Computed values

We ran HSE06 on a Si–Ca defect pair (SiHf–CaHf) in monoclinic hafnium oxide in P2_1/c (remark: some electrons of Ca_Hf–Si_Hf(-4) may be the host's own; Ca_Hf–Si_Hf(-4) may not be converged; some electrons of Si_Hf(-2) may be the host's own) and found that its pair binding energy (positive if bound) for (Ca_Hf-Si_Hf)⁴⁻ formed from Ca_Hf²⁻ + Si_Hf²⁻ is -0.35 eV.